We ran r2SCAN meta-GGA on an O atom (bonded to 3 In and 1 Ga; 3.11 Å from the defect) at interstitial H (charge -1; as a hydroxyl; nearest metals Ga at 2.4 Å, In at 2.5 Å, Zn at 2.5 Å, In at 2.8 Å and In at 2.8 Å) in non-crystalline InGaZnO4 formed by cooling at 270 kelvin per picosecond (remark: not checked against measurements; a learned potential made the glass; metals trap two of the electrons, and in HSE06 such forms are almost never as stable as charge +1; includes a lasting rearrangement of the glass; without the cell's charged background, about 0.2 eV higher per unit of positive charge; with the core hole its sign may differ) and found that its O 1s binding energy shift without final-state effects, relative to the O average in the defect-free film is -0.03 eV and its O 1s binding energy shift in the initial-state approximation, relative to the same atom without the defect is -0.10 eV.

We ran r2SCAN meta-GGA on an O atom (bonded to 2 In and 1 Ga; 2.60 Å from the defect) at an O vacancy holding one H (charge -1; as H on metal; the missing O was bonded to 1 In, 1 Ga and 2 Zn; nearest metals In at 1.8 Å, Zn at 2.0 Å, Zn at 2.3 Å, Ga at 2.7 Å and Ga at 3.5 Å) in amorphous In-Ga-Zn-O (In:Ga:Zn = 2:1:1) (remark: not checked against measurements; a learned potential made the glass; it may ionize in a larger cell; metals trap two of the electrons, and in HSE06 such forms are almost never as stable as charge +1; without the cell's charged background, about 0.2 eV higher per unit of positive charge; with the core hole its sign may differ) and found that its O 1s binding energy shift without final-state effects, relative to the O average in the defect-free film is -0.54 eV and its O 1s binding energy shift in the initial-state approximation, relative to the same atom without the defect is -0.05 eV.

When an O atom (bonded to 2 In, 1 Ga and 1 Zn; 2.71 Å from the defect) at an O vacancy holding one H (charge +1; as H on metal; the missing O was bonded to 2 Ga and 1 Zn; nearest metals Ga at 1.8 Å, Zn at 2.1 Å, Ga at 2.3 Å, Zn at 2.9 Å and In at 3.2 Å) in amorphous In-Ga-Zn-O (In:Ga:Zn = 2:1:2) is calculated with r2SCAN meta-GGA (remark: not checked against measurements; a learned potential made the glass; without the cell's charged background, about 0.2 eV higher per unit of positive charge; with the core hole its sign may differ), the O 1s binding energy shift without final-state effects, relative to the O average in the defect-free film is 0.22 eV and the O 1s binding energy shift in the initial-state approximation, relative to the same atom without the defect is -0.03 eV.

When an O atom (bonded to 4 In; 3.15 Å from the defect) at an O vacancy holding one H (charge +1; as H on metal; the missing O was bonded to 2 In, 1 Ga and 1 Zn; nearest metals In at 2.0 Å, In at 2.2 Å, Ga at 2.3 Å, Zn at 2.9 Å and Ga at 3.3 Å) in amorphous In-Ga-Zn oxide (In:Ga:Zn = 3:1:2) is calculated with r2SCAN meta-GGA (remark: not checked against measurements; a learned potential made the glass; without the cell's charged background, about 0.2 eV higher per unit of positive charge; with the core hole its sign may differ), the O 1s binding energy shift without final-state effects, relative to the O average in the defect-free film is 0.02 eV and the O 1s binding energy shift in the initial-state approximation, relative to the same atom without the defect is -0.32 eV.